Computed values

The Na interstitial (Naᵢ) in Ge (charge +1, no free-carrier scattering, 1e20 defects/cm³) was studied in PBEsol (partly with r2SCAN force constants) + T-matrix and Boltzmann transport (remark: the same calculation in r2SCAN missed its lab check on dopants that give free carriers; the host's gap nearly or wholly closes in this functional), where its reduction of the lattice thermal conductivity at 300 K equals 20 % and its added thermal resistivity at 300 K equals 5.0 m K/kW. As incorporated on the N sublattice (As_N) in GaN (charge +1, 1 unpaired electron, no free-carrier scattering, 1e20 defects/cm³, averaged over directions) was studied in r2SCAN + T-matrix and Boltzmann transport (remark: this method missed its lab check on dopants that give free carriers; the defect's scattering is probably a little low; leaves out scattering by the defect's spin or reorientation; rough, as its electronic state depends on the k-points; sensitive to a small gap between the defect's levels), where its reduction of the lattice thermal conductivity at 300 K equals 63 % and its added thermal resistivity at 300 K equals 7.1 m K/kW. Se incorporated on the C sublattice (Se_C) in 4H-SiC (4H polytype, hexagonal (h) C site, neutral, 1e20 defects/cm³, averaged over directions) was studied in HSE06 (partly with r2SCAN force constants) + T-matrix and Boltzmann transport (remark: the same calculation in r2SCAN missed its lab check; from a small supercell, whose images affect the defect strongly), where its reduction of the lattice thermal conductivity at 300 K equals 63 % and its added thermal resistivity at 300 K equals 3.6 m K/kW. Within r2SCAN + T-matrix and Boltzmann transport, Fe incorporated on the In sublattice (Fe_In) in ZnInGaO₄ (space group No. 160) (ordered model, charge +2, 3 unpaired electrons, no free-carrier scattering, 1e20 defects/cm³, averaged over directions) (remark: this method missed its lab check on dopants that give free carriers; the defect's scattering is probably a little low; leaves out scattering by the defect's spin or reorientation; the change in the bonds probably reaches beyond the atoms calculated; the real, disordered material conducts heat much less well; probably a little high, from the phonon mesh) is found to have a reduction of the lattice thermal conductivity at 300 K of 19 % and an added thermal resistivity at 300 K of 9.6 m K/kW. A vacancy on Al's site in AlAs (charge -3, no free-carrier scattering, 1e20 defects/cm³) was studied in HSE06 (partly with r2SCAN force constants) + T-matrix and Boltzmann transport (remark: the same calculation in r2SCAN missed its lab check on dopants that give free carriers; the defect's scattering is probably a little low; the change in the bonds probably reaches beyond the atoms calculated; a lower structure may have been missed; this charge state may not be the stable one), where its reduction of the lattice thermal conductivity at 300 K equals 71 % and its added thermal resistivity at 300 K equals 25 m K/kW. Within PBEsol (partly with r2SCAN force constants) + T-matrix and Boltzmann transport, N incorporated on the As sublattice (N_As) in GaAs (neutral, 1e20 defects/cm³) (remark: the same calculation in r2SCAN missed its lab check) is found to have a reduction of the lattice thermal conductivity at 300 K of 23 % and an added thermal resistivity at 300 K of 8.5 m K/kW. Within PBEsol (partly with r2SCAN force constants) + T-matrix and Boltzmann transport, the Ni interstitial (Niᵢ) in AlN (neutral, 1e20 defects/cm³, averaged over directions) (remark: the same calculation in r2SCAN missed its lab check) is found to have a reduction of the lattice thermal conductivity at 300 K of 56 % and an added thermal resistivity at 300 K of 4.1 m K/kW. Within HSE06 (partly with r2SCAN force constants) + T-matrix and Boltzmann transport, As on C's site in C (space group Fd-3m) (charge +1, no free-carrier scattering, 1e20 defects/cm³) (remark: the same calculation in r2SCAN missed its lab check on dopants that give free carriers; from a small supercell, whose images affect the defect strongly) is found to have a reduction of the lattice thermal conductivity at 300 K of 75 % and an added thermal resistivity at 300 K of 1.2 m K/kW. Within PBEsol (partly with r2SCAN force constants) + T-matrix and Boltzmann transport, the H interstitial (Hᵢ) in BN (space group No. 216) (charge -1, no free-carrier scattering, 1e20 defects/cm³) (remark: the same calculation in r2SCAN missed its lab check on dopants that give free carriers; the defect's scattering is probably a little low) is found to have a reduction of the lattice thermal conductivity at 300 K of 50 % and an added thermal resistivity at 300 K of 1.1 m K/kW. A vacancy on Hf's site in m-HfO₂ (charge -4, no free-carrier scattering, 1e20 defects/cm³, averaged over directions) was studied in HSE06 (partly with r2SCAN force constants) + T-matrix and Boltzmann transport (remark: the same calculation in r2SCAN missed its lab check on dopants that give free carriers; the defect's scattering is probably a little low; the change in the bonds probably reaches beyond the atoms calculated; the host's anharmonic force constants fit less well than usual; a lower structure may have been missed; this charge state may not be the stable one), where its reduction of the lattice thermal conductivity at 300 K equals 35 % and its added thermal resistivity at 300 K equals 41 m K/kW. Within HSE06 (partly with r2SCAN force constants) + T-matrix and Boltzmann transport, Hf incorporated on the Ga sublattice (Hf_Ga) in GaP (charge +1, no free-carrier scattering, 1e20 defects/cm³) (remark: the same calculation in r2SCAN missed its lab check on dopants that give free carriers; the defect's scattering is probably a little low; from a small supercell, whose images affect the defect strongly) is found to have a reduction of the lattice thermal conductivity at 300 K of 72 % and an added thermal resistivity at 300 K of 22 m K/kW. Within PBEsol (partly with r2SCAN force constants) + T-matrix and Boltzmann transport, Mg incorporated on the Ga sublattice (Mg_Ga) in α-Ga₂O₃ (charge -1, no free-carrier scattering, 1e20 defects/cm³, averaged over directions) (remark: the same calculation in r2SCAN missed its lab check on dopants that give free carriers; the defect's scattering is probably a little low) is found to have a reduction of the lattice thermal conductivity at 300 K of 3.2 % and an added thermal resistivity at 300 K of 2.2 m K/kW. Within r2SCAN + T-matrix and Boltzmann transport, the Fe interstitial (Feᵢ) in zinc blende BAs (neutral, 2 unpaired electrons, 1e20 defects/cm³) (remark: this method missed its lab check; leaves out scattering by the defect's spin or reorientation) is found to have a reduction of the lattice thermal conductivity at 300 K of 90 % and an added thermal resistivity at 300 K of 6.3 m K/kW. As incorporated on the O sublattice (As_O) in alpha-Al₂O₃ (space group No. 167) (charge +5, As relaxed off the site, like an interstitial beside a vacancy, no free-carrier scattering, 1e20 defects/cm³, averaged over directions) was studied in PBEsol (partly with r2SCAN force constants) + T-matrix and Boltzmann transport (remark: the same calculation in r2SCAN missed its lab check on dopants that give free carriers; the defect's scattering is probably a little low; rough, as an atom is too loosely held to be harmonic), where its reduction of the lattice thermal conductivity at 300 K equals 48 % and its added thermal resistivity at 300 K equals 25 m K/kW. Zn incorporated on the Si sublattice (Zn_Si) in zinc blende Ge₀.₅Si₀.₅ (space group No. 216) (ordered model, charge -2, no free-carrier scattering, 1e20 defects/cm³) was studied in PBEsol (partly with r2SCAN force constants) + T-matrix and Boltzmann transport (remark: the same calculation in r2SCAN missed its lab check on dopants that give free carriers; the real, disordered material conducts heat much less well), where its reduction of the lattice thermal conductivity at 300 K equals 52 % and its added thermal resistivity at 300 K equals 9.9 m K/kW. The Cu interstitial (Cuᵢ) in InAs (charge +1, no free-carrier scattering, 1e20 defects/cm³) was studied in r2SCAN + T-matrix and Boltzmann transport (remark: this method missed its lab check on dopants that give free carriers; the defect's scattering is probably a little low; the host's gap nearly or wholly closes in this functional), where its reduction of the lattice thermal conductivity at 300 K equals 36 % and its added thermal resistivity at 300 K equals 24 m K/kW.